Calculated properties

- diamond-cubic Ge [Fd-3m], complex of the vacancy and the vacancy, at the measured lattice, charge -2, spin 1, about C2h symmetry, nucleus: Ge with 3 Ge at 2.48 to 2.52 Å, with the most spin, mean of 4 alike: PBEsol on HSE06 geometries (remark: the ground state is unsure; probably depends on the cell's size; the isotropic part lacks core polarization) isotropic ⁷³Ge hyperfine coupling a -37.4 MHz, axial ⁷³Ge hyperfine coupling b (A∥ = a + 2b) -1.80 MHz
- amorphous In-Ga-Zn oxide (In:Ga:Zn = 2:1:2), Zn atom (bonded to 5 O; 3.66 Å from the defect) at an O vacancy holding two H (charge 0; as two H on metals; the missing O was bonded to 2 In, 1 Ga and 1 Zn; nearest metals Zn at 1.9 Å, In at 2.2 Å, Ga at 2.3 Å, In at 2.6 Å and Zn at 3.1 Å): HSE06 on r²SCAN geometries (remark: such values missed their lab check; a learned potential made the glass; includes a lasting rearrangement of the glass) quadrupole coupling C_Q of ⁶⁷Zn 20.7 MHz
- polar o-HfO2 (100) (bulk Pmn2_1, free-standing slab, 7 cation layers), Miller indices referred to a 3.4 × 5.1 × 3.8 Å cell, clean surface: r²SCAN on r²SCAN+rVV10 geometries (remark: not checked against measurements; it may have no barrier to the lower form; only metastable) surface energy (mean of both faces) 2.0 J/m², energy relative to the bulk monoclinic (P21/c) phase 810.4 meV per cation, magnitude of the difference between its faces' vacuum levels 0.00 eV
- (2×2)-O/Ru(0001) (0.25 ML, hcp hollow), Mo atom (in Cl3MoO; bonded to O and 3 Cl, and to O and Ru of the surface) of reacted MoOCl4 (split into Cl3MoO (on O and Ru) and Cl (on Ru)), θ = 0.99 nm⁻²: r²SCAN on r²SCAN+rVV10 geometries (remark: other products may be lower) Bader charge of Mo (ground state) 1.97 e, Bader charge of Mo (with the core hole, counting its charge) 1.56 e, adsorbate's gain of Bader electrons with the core hole (which overstates the charge transfer) 1.12
- polar orthorhombic (Pca21) HfO2 with Al on 6.25% of the cation sites, Sc on 6.25% of the cation sites and compensating vacancies on 3.12% of the O sites, stress-free, one quasi-random Hf28Al2Sc2O62 cell, uniform polarization reversal with oxygen crossing the cation planes, through Pbcm: LDA (remark: not checked against measurements) switching barrier 172.9 meV per formula unit, energy of the reversed state relative to the start, with the dopants left in place 30.9 meV per formula unit, spontaneous polarization (half the charge switched along c) 77.3 μC/cm²
- aqueous oxidation of the Si-Si bond of SiH3-SiH3 (a cluster model of silicon) by H2O2, 3 extra explicit H2O, [etchant] = 1 M, multistep oxidation, not the lowest path found: r²SCAN-D4/SMD//B3LYP-D4 (remark: this method missed its lab check) Gibbs energy barrier at 25 °C (largest rise from the reactants or any minimum reached first) 105.3 kJ/mol
- Br2/Si(100)-(2×1)-H (one H bonded to each dimer atom), intact molecule, surface coverage 0.85 nm^-2: r²SCAN+rVV10 (remark: at best metastable, as a reacted form is lower in r2SCAN+rVV10) deformation energy of the surface 0.03 eV, deformation energy of the adsorbate 0.03 eV, interaction energy of the deformed adsorbate and surface -0.42 eV, nonlocal dispersion term of the adsorption energy -0.18 eV, zero-point energy change on adsorption 0.01 eV, highest harmonic wavenumber of the adsorbate 255 cm-1
- monoclinic ZrO2 [P21/c], Si on Zr's site, charge +1, spin 1/2, about C1 symmetry, nucleus: Si with 4 O at 1.62 to 1.70 Å, part of the defect, 3.35 Å from the atom with the most spin: HSE06 (remark: the isotropic part lacks core polarization) principal ²⁹Si hyperfine value (smallest in size) 0.12 MHz, principal ²⁹Si hyperfine value (middle in size) 1.28 MHz, principal ²⁹Si hyperfine value (largest in size) 1.32 MHz
- surface reaction SiIN(CH3)2_ads → SiN(CH3)2_ads + I_ads on C54-type TiSi2(131) terminated by both Si and Ti atoms (axis convention a < b < c): RPBE//rev-vdW-DF2 (remark: a bond is so stretched that an adsorbate may be little more than its pieces; the barrier may be far too high, as the path may not begin at the reactant's lowest pose; the path may not begin at the reactant's pose; the saddle is mainly another motion than the bond's breaking) activation barrier from the adsorbed reactant 1.32 eV
- α-Al2O3, complex of interstitial H and interstitial H, charge +2, atom: Al with 6 O at 1.81 to 2.21 Å, 4.0 Å from the defect: HSE06 ΔSCF on r²SCAN geometries (remark: such values missed their lab check, which had only other elements) core-level Al 2p binding-energy shift (relative to the perfect crystal) 0.83 eV
- O_i in a-In-Ga-Zn-O (In:Ga:Zn = 2:1:1), charge 0, as a peroxide ion, with O bonded to Ga at 2.05 Å, In at 2.49 Å, In at 2.60 Å, and O bonded to In at 2.15 Å, In at 2.21 Å: r2SCAN (remark: a learned potential made the glass) O-O bond length 1.501 Å, highest harmonic wavenumber of the defect's atoms, with the host held 852 cm-1, mean Bader charge of that O -0.72 e
- clean Cu(111) surface, surface Cu atom (bonded to 9 Cu, and to O of the adsorbate; 0.1 Å above the adsorbate-free surface's top heavy atom) beside intact adsorbed EtOH, θ = 1.14 nm⁻²: PBEsol ΔSCF on r²SCAN+rVV10 geometries core-level Cu 2p3/2 binding energy (from the Fermi level, calibrated to one measured line) 932.43 eV, core-level Cu 2p3/2 binding-energy shift (relative to the substrate's own line) -0.38 eV
- polar o-HfO2 co-doped on the cation sublattice with Sc (6.25%) and Ta (6.25%), stress-free, Hf28Sc2Ta2O64 SQS supercell, one configuration: r²SCAN+rVV10 (remark: not checked against measurements) mean optical permittivity 4.80
- CH3O* → HCHO* + H* on the Si-terminated tetragonal WSi2(112) surface: optB88-vdW//rev-vdW-DF2 (remark: not checked against measurements) reaction energy (each species adsorbed separately) 0.28 eV
- dissociative electron attachment to gas-phase MoCl2Br yielding MoClBr⁻ + Cl: ωB97M-V//ωB97X-D3(BJ) (remark: not checked against measurements) thermochemical threshold energy at 0 K 1.43 eV
- gaseous TaF4(SMe)⁻, doublet, anion of: tetrafluoro(methanethiolato)tantalum: ωB97X-D3(BJ) highest Hirshfeld spin population on one F atom 0.06, Hirshfeld spin population on the methanethiolato ligand 0.12
- a 4-atom Ru cluster on monolayer MoSe2, lowest form found, unreacted with the surface: HSE06+D3(BJ)//r²SCAN+rVV10 (remark: the same calculation in r2SCAN+rVV10 missed its lab check) binding energy per atom against isolated adatoms (positive if bound) 0.76 eV, binding energy per atom against free atoms (positive if bound) 3.14 eV
- the aqueous cleavage of the Si-Si bond of SiH2(SiH3)-SiH3 (a cluster model of silicon) by water, 3 further explicit waters, in pure water, direct path with no adduct: PBE0-D3(BJ)/SMD//B3LYP-D4 (remark: this method missed its lab check) Gibbs energy barrier at 25 °C (largest rise from the reactants or any minimum reached first) 128.6 kJ/mol, log10 of the Eyring rate per bond in s⁻¹ (25 °C, in pure water) -9.7
- rupture of the Si–N linkage of Si(NH2)(OH)2–NH2 (a molecular model of silicon nitride) on reaction with the F⁻ ion in water, with 3 extra explicit water molecules and 1 M etchant, via an associative route: DLPNO-CCSD(T)/CBS//B3LYP-D4 plus ωB97M-V/SMD solvation (remark: this method missed its lab check; ωB97M-V's Si-N barriers are far below those from measured etch rates) Gibbs energy barrier at 25 °C (largest rise from the reactants or any minimum reached first) 63.8 kJ/mol, log10 of the Eyring rate per bond in s⁻¹ (25 °C, 1 mol/L of etchant) 1.6
- gas-phase ion-pair formation e⁻ + HfCl3(Me-amd) → HfCl3⁺ + Me-amd⁻ + e⁻, Me-amd: N,N'-dimethylacetamidinato: r²SCAN-D4//ωB97X-D3(BJ) (remark: not checked against measurements) thermochemical threshold energy at 0 K 11.15 eV
- alpha-GaN, substitutional Ge impurity at the N site, charge +2, spin 3/2, about C3v symmetry, nucleus: Ga with 4 N at 1.92 to 1.96 Å, 5.0 Å from the atom with the most spin, mean of 6 alike: DD-PBE0 on HSE06 geometries net spin on the atom (in its Voronoi cell) 0.007 electrons
- 4H-SiC [P63mc], 4H polytype, quasi-cubic (k) C site: HSE06 distance from C to Si (the 4 nearest Si) 1.88 Å, stretching force constant between C and Si (the 4 nearest Si) 10.6 eV/Å²
- electron-impact ion-pair formation from gas-phase C2H5F giving CH3CHF⁺ and H⁻, parent molecule: fluoroethane: ωB97M-V//ωB97X-D3(BJ) (remark: not checked against measurements) thermochemical threshold energy at 0 K 11.18 eV
- HF-mediated Si–Sn bond scission in the SiGeSn model cluster SiF3-SnH3 in water, with 3 extra explicit water molecules and 1 M etchant, via an associative route: ωB97M-V/C-PCM//B3LYP-D4 (remark: this method missed its lab check) Gibbs energy of the product complex relative to the separated reactants (25 °C) -65.8 kJ/mol
- gas-phase reaction Mo(OiPr)6 → Mo(OiPr)5 + OiPr: r²SCAN-D4//PBE0-D3(BJ) (remark: not checked against measurements) bond dissociation enthalpy at 298 K 242.1 kJ/mol
- half-Heusler MgNiSb [F-43m], r2SCAN structure: PBEsol + Boltzmann transport with a constant mean free path (remark: not checked against measurements) transverse orbital magnetoresistance Δρ/ρ (averaged over three axes, with field times mean free path at 100 T nm) 0.68 %, transverse orbital magnetoresistance Δρ/ρ (averaged over three axes, with field times mean free path at 1000 T nm) 20 %, longitudinal orbital magnetoresistance Δρ/ρ (averaged over three axes, with field times mean free path at 100 T nm) 0.76 %, longitudinal orbital magnetoresistance Δρ/ρ (averaged over three axes, with field times mean free path at 1000 T nm) 18 %
- C_i near the SiO2/4H-SiC interface, polar (0001) and (000-1) faces, 0.9 Å into the amorphous SiO2 from interface 1, the Si face, (0001), of 4H-SiC against SiO2, bonded to 1 C + 1 O + 1 Si at charge +2, bonded to 1 C + 2 Si at charge -2, Fermi level at the VBM of 4H-SiC, against graphite: r2SCAN (remark: one site in one model; not checked against measurements) formation energy (charge +1) 0.18 eV
- wurtzite AlN co-doped with Sr (8.33% of cation sites) and Ti (8.33% of cation sites), stress-free, Al40Sr4Ti4N48 SQS supercell, one configuration: HSE06 longitudinal sound speed along c at open circuit 9.50 km/s
- bare Co(0001), reaction TiCl4 → TiCl3* + Cl*, 0.84 nm² cell: rev-vdW-DF2//r²SCAN+rVV10 (remark: not checked against measurements) reaction energy (from the separated reactants to the adsorbed products) -2.34 eV
- gas-phase reaction TeCl(SMe) → TeCl + SMe: ωB97M-V//PBE0-D3(BJ) (remark: not checked against measurements; spin-orbit coupling is treated only roughly) bond dissociation enthalpy at 298 K 208.9 kJ/mol, Gibbs energy of reaction at 298 K and 1 bar 167 kJ/mol, Gibbs energy of reaction at 500 K and 1 bar 138 kJ/mol, Gibbs energy of reaction at 700 K and 1 bar 109 kJ/mol
- the gas-phase reaction CrO2Cl2 → CrOCl2 + O: a collision-limit estimate on PBE0-D3(BJ) (remark: not checked against measurements) log10 of an upper bound on the high-pressure rate constant in s⁻¹ (200 °C) -19.5, log10 of an upper bound on the high-pressure rate constant in s⁻¹ (300 °C) -12.9, log10 of an upper bound on the high-pressure rate constant in s⁻¹ (400 °C) -8.3
- InGaZnO4 [P2/m], substitutional Ag impurity at the Ga site, Ga and Zn ordered in rows, charge -1, spin 1/2, about Cs symmetry, nucleus: In with 6 O at 2.16 to 2.23 Å, 3.68 Å from the atom with the most spin: HSE06 (remark: the isotropic part lacks core polarization) isotropic ¹¹⁵In hyperfine coupling a -14.1 MHz, axial ¹¹⁵In hyperfine coupling b (A∥ = a + 2b) 0.69 MHz